crystal & symmetry & system & functional & remark & result & measured \\
\hline
HgZn2SSe2 & P3m1 & - & HSE06 & - & calculated maximum gap around the Fermi energy 0.995 eV; calculated highest occupied to lowest unoccupied eigenvalue gap 0.995 eV & - \\
Ba3ZnN2O(110) surface & P4/mmm & film 14.4 angstroms in thickness & HSE06 & - & calculated smallest valence-to-conduction band gap at the same k-point 1.257 eV & - \\
Mn2Fe2PdPt5Ni6 & Fmm2 & - & SOGGA11 & - & net magnetization 1.15 μB/atom & - \\
MgHfAs2 & R3m & - & BEEF-vdW & - & calculated E_gap 0.00 eV & - \\
Al2B3P4As & R3m & - & HSE06 & - & calculated E_gap 1.14 eV & - \\
Si13C & Imm2 & - & PBEsol & - & ΔHf 0.09 eV atom⁻¹ & - \\
HfPt2S2Se4 & C2/m & atomically thin sheet, 1-layer & rev-vdW-DF2 & - & calculated E_gap 0.89 eV & - \\
YMoN3 & P21/m & - & r2SCAN & - & calculated E_gap 1.52 eV & - \\
MgVO3 & Cmcm & - & v2-sregTM & - & calculated highest occupied to lowest unoccupied eigenvalue gap 1.673 eV & - \\
Sn5Ge3Si6 & P1 & neutral missing silicon atom (VSi) (next to 1 Ge and 3 Si), supercell of 28 atoms & r2SCAN & - & average outward displacement of the defect's nearest neighbors -0.599 Å; largest displacement magnitude among host-lattice atoms 2.268 Å & - \\
Sc4FeCo3 & I4/mmm & (100) surface, 8.7 Å film & HSE06 & doubtful & net magnetization 0.40 μB/atom & - \\
TiCu6Al & Pmm2 & gallium-for-aluminum substitution (GaAl), site fraction 1/4 & SG4 & doubtful: it includes the strain energy of another functional's geometry & ΔE_sub 0.37 eV & - \\
YRh2Zn4(001) surface & P42/mnm & film 10.3 angstroms in thickness & r2SCAN & - & E_vac − EF 4.17 eV & - \\
YGa3Al2 & P-3m1 & - & r²SCAN+SOC & doubtful: it includes the strain energy of another functional's geometry & ΔHf -0.34 eV atom⁻¹ & - \\
Ti3VC3 & Cmcm & - & r²SCAN+D3(BJ) & doubtful: the average over energy may be far from the value at the Fermi level itself, and can even change the other way & D(E) averaged from about 0.4 eV below to about 0.4 eV above EF 0.422 states/eV per atom & - \\
V3SeS3 & Cm & - & MS-PBEl & doubtful: it includes the strain energy of another functional's geometry & ΔHf -0.99 eV atom⁻¹ & - \\
spinel Mg2VO4 & - & palladium-for-magnesium substitution (Pd_Mg), site fraction 1/16 & HSE06 & - & net spin magnetisation per cell 6 Bohr magnetons; maximum spin magnetic moment on a single atom 1.115 Bohr magnetons & - \\
CaMg5Sn6 & C2/m & (010) surface, 7.2 Å film & r2SCAN & - & D(E) averaged from about 0.2 eV below to about 0.2 eV above EF 0.457 states/eV per atom & - \\
ZrTi3Ta2Ge4 & Amm2 & - & optB88-vdW & - & D(E) averaged from about 0.4 eV below to about 0.4 eV above EF 0.546 states/eV per atom; energy of mixing ΔE_mix (reference states: Ti2TaGe2 and Zr2TaGe2, both in space group P4/mbm) 15.90 meV/atom & - \\
Rh4Pt5Zn(101) surface & P4/mmm & film 10.8 angstroms in thickness & BEEF-vdW & - & D(E) averaged from about 0.2 eV below to about 0.2 eV above EF 1.548 states/eV per atom & - \\
CsIO3 & Pmn21 & S substituting for O (5-fold site), 1 in 18 & r²SCAN+rVV10 & doubtful: it includes the strain energy of another functional's geometry & ΔE_sub 2.25 eV & - \\
Ca2ScRh7P3 & I-4m2 & neutral missing rhodium atom (VRh) (site 2 of 4), supercell of 26 atoms & r2SCAN & - & D(E) averaged from about 0.4 eV below to about 0.4 eV above EF 0.567 states/eV per atom & - \\
HfPt2S3Se3 & Cm & atomically thin sheet, 1-layer & SCAN+rVV10 & doubtful & conduction band minimum below the vacuum level 4.78 eV & - \\
Ti5NbC3N3 & P3m1 & oxygen-for-nitrogen substitution (ON) (site 3 of 3), site fraction 1/12 & HSE06 & - & D(E) averaged from about 0.4 eV below to about 0.4 eV above EF 0.268 states/eV per atom & - \\
Ba2Zn2Al & C2/m & magnesium-for-zinc substitution (MgZn) (9-fold site), site fraction 1/12 & PBEsol & - & lattice parameter a 11.40 Å; b lattice parameter 4.914 Å; c lattice constant 11.52 Å; mean distance between the dopant and its 2 nearest neighbours 2.762 Å; relative change in volume per atom 1.985 % & - \\
CsLaTe2(11-20) surface & R-3m & film 14.1 angstroms in thickness & BEEF-vdW & - & E_vac − E_VBM 4.41 eV & - \\
WV3SeTe7 & R3m & neutral W-on-Te antisite (site 6 of 7), 36-atom cell, from the pure elements & HSE06 & doubtful: it includes the strain energy of another functional's geometry & ΔEf 3.91 eV & - \\
Cs2Tl3IBr4 & Cm & - & PET-MAD-S 1.6+D3(BJ) (machine-learned potential) & - & volume per atom 41.9 Å³/atom & - \\
RuO2 & P42/mnm & Sr substituting for Ru, 1 in 8 & r²SCAN-L & - & D(E) averaged from about 0.4 eV below to about 0.4 eV above EF 0.599 states/eV per atom & - \\
V3W5 & Im-3m & Ti substituting for W (next to 6 V and 2 W), 1 in 20 & r²SCAN+SOC & - & D(E) averaged from about 0.4 eV below to about 0.4 eV above EF 0.759 states/eV per atom & - \\
Ga & Cmcm & (010) surface, 16.0 Å film & LDA+SOC & - & E_vac − EF 4.55 eV & Ga (Cmce): work function 4.25 eV \\
Ga7AlP8 & Cm & neutral P vacancy (site 1 of 8), 32-atom cell, from the pure elements & r²SCAN+D3(BJ) & - & ΔEf 2.97 eV & - \\